Simulation summary

Crystal & Symmetry & Case & Theory & Remark & Result & experimental value \\
\hline
triclinic tin(IV) oxide & P1 & - & PBEsol & - & calculated smallest direct gap 2.398 eV & SnO2 (rutile, P42/mnm): band gap = 3.59 eV (direct forbidden) \\
cubic BaNb2O6Sr & Fm-3m & at 10 GPa & AM05 & without LO-TO splitting & top optical phonon 807 cm-1 & - \\